DFT (r2SCAN) run on trigonal Mn3Pb3P2TeO14 [#150], neutral missing oxygen atom (site 1 of 3), relative to the pure elements, supercell of 46 atoms (remark: not the ground state) finished: formation energy E_f = 4.48 eV
hybrid DFT (HSE06) run on monoclinic AlIn4N5 [#8], neutral native aluminum interstitial, relative to the pure elements, supercell of 30 atoms (remark: doubtful: it includes the strain energy of another functional's geometry) finished: formation energy E_f = 3.40 eV
DFT (r2SCAN) run on monoclinic Ni5Pd2PtGe8 [#6] finished: density of states N(E) averaged over approximately EF ± 0.4 eV = 0.300 states/eV per atom
DFT (PBEsol) run on tetragonal Cu2UGe2 [#139], (100) face, 4.0 Å thick finished: average nearest-neighbor distance = 2.493 angstrom, slab thickness between the outermost nuclei = 2.467 angstrom, smallest interatomic separation = 2.376 angstrom
mBEEF run on rhombohedral Bi2LiK2Cs3 [#166] (remark: doubtful) finished: harmonic mean of the directional hole effective masses = 1.704 m_0
hybrid DFT (HSE06) run on orthorhombic In2Ag5Au [#55], copper substituting for silver (site 3 of 3), 1 in every 20 substituted (remark: doubtful: it includes the strain energy of another functional's geometry) finished: substitution energy E_sub = 0.20 eV
AM05 run on rhombohedral Al3Pd4Ti [#166], zinc substituting for aluminum (site 1 of 2), 1 in every 12 substituted (remark: doubtful: it includes the strain energy of another functional's geometry) finished: substitution energy E_sub = 0.59 eV
N12 run on tetragonal Ga2NiPtSr [#129], neutral native strontium interstitial, 30-atom supercell finished: density of states N(E) averaged over approximately EF ± 0.4 eV = 0.526 states/eV per atom
DFT (r2SCAN) run on rhombohedral CuPt4Se8 [#166] finished: density of states N(E) averaged over approximately EF ± 0.4 eV = 0.225 states/eV per atom
hybrid DFT (HSE06) run on SnCdP2 chalcopyrite finished: calculated largest spacing between adjacent energy levels near the Fermi level = 1.174 eV, calculated E_gap (HOMO-LUMO) = 1.174 eV [measured: band gap 1.17 eV (chalcopyrite)]
DFT (r2SCAN) run on orthorhombic Al4GaP2Sb3 [#44] finished: calculated E_gap = 0.98 eV
DFT (LDA) run on WGe2 [I4/mmm], (101) surface, 15.3 Å film finished: electron work function = 5.03 eV
DFT (PBEsol) run on Ni4Fe, slab cut parallel to the (100) plane, slab thickness ca. 7 Å, Miller indices {211} referred to the underlying cubic lattice finished: density of states N(E) averaged over approximately EF ± 0.2 eV = 1.404 states/eV per atom, spin polarization near the Fermi level = -75.85 %, maximum local spin moment = 2.744 μB
hybrid DFT (HSE06) run on orthorhombic Sn7CdO8 [#25], neutral missing oxygen atom (site 2 of 5), 32-atom supercell (remark: doubtful: the average over energy may be far from the value at the Fermi level itself, and can even change the other way) finished: density of states N(E) averaged over approximately EF ± 0.4 eV = 0.043 states/eV per atom
r2SCAN+D3(BJ) run on monoclinic La2Be2O5 [#15], bromine substituting for oxygen (site 3 of 4), 1 in every 20 substituted finished: net spin magnetization integrated over the cell = 1 μB, maximum local spin moment = 0.172 μB
hybrid DFT (HSE06) run on tetragonal Au2YMg2 [#139], (100) face, 4.0 Å thick finished: density of states N(E) averaged over approximately EF ± 0.2 eV = 0.618 states/eV per atom
sX-LDA run on hexagonal Ca3SeC3 [#187], (11-20) face, 4.0 Å thick finished: calculated direct band gap = 1.027 eV
DFT (r2SCAN) run on monoclinic MnInI3 [#12] (remark: not the ground state) finished: harmonic mean of the directional hole effective masses = 0.559 m_0, maximum local spin moment = 4.390 μB
PBEsol+DMFT run on rhombohedral AgNi6S8 [#148] finished: maximum PM-phase persistent d-shell moment = 0.139 μB, max. d-shell μ_inst = 1.084 μB
hybrid DFT (HSE06) run on tetragonal CdK2GeSe4 [#121], (001) face, 16.9 Å thick finished: average nearest-neighbor distance = 2.632 angstrom, slab thickness between the outermost nuclei = 16.62 angstrom, smallest interatomic separation = 2.331 angstrom
DFT (PBEsol) run on Cu3Au-type Pt3Cr, (311) face, 4.7 Å thick finished: electron work function = 5.42 eV
DFT (r2SCAN) run on monoclinic CuBa2P2O8 [#12], (001) face, 19.8 Å thick (remark: not the ground state) finished: E_vac − E_VBM = 5.45 eV
hybrid DFT (HSE06) run on PtSi, slab cut parallel to the (101) plane, around 8 angstroms thick, outermost platinum swapped out for nickel (remark: doubtful) finished: calculated direct band gap = 0.385 eV
DFT (LDA) run on orthorhombic CoYGe2 [#63], (100) face, 4.1 Å thick finished: density of states N(E) averaged over approximately EF ± 0.2 eV = 0.680 states/eV per atom
WC run on orthorhombic PdCu5TiY [#25] (remark: doubtful: it includes the strain energy of another functional's geometry) finished: enthalpy of formation = -0.21 eV per atom
DFT (PBEsol) run on melilite-type CuSr2Si2O7, bismuth substituting for copper, 1 in every 4 substituted finished: net spin magnetization integrated over the cell = 2 μB, maximum local spin moment = 0.574 μB
SCAN+rVV10 run on Si4C3Sn [Cm] finished: density of states N(E) averaged over approximately EF ± 0.4 eV = 0.108 states/eV per atom
MS0 run on monoclinic Mn3NaO6 [#12], sulfur substituting for oxygen (site 1 of 2), 1 in every 18 substituted finished: net spin magnetization integrated over the cell = 24 μB, maximum local spin moment = 2.586 μB
LAK run on D019 InTi3 [#194] (remark: doubtful: the average over energy may be far from the value at the Fermi level itself, and can even change the other way) finished: density of states N(E) averaged over approximately EF ± 0.4 eV = 1.044 states/eV per atom
hybrid DFT (HSE06) run on Cr4AuGeC2 [P-6m2], Sb substituting for Cr (site 2 of 2), 1 in 16 (remark: doubtful: the cells may be in different spin or electronic states, so their differences needn't come from the stated change) finished: density of states N(E) averaged over approximately EF ± 0.4 eV = 0.246 states/eV per atom, net spin magnetization integrated over the cell = 44.92 μB
mBEEF run on Cu2Ge3O8 [C2/m] (remark: not the ground state) finished: magnetization M = 0.15 μB/atom
DFT (PBEsol) run on monoclinic Fe2Y2CSi2 [#12] finished: volume = 14.9 Å^3/atom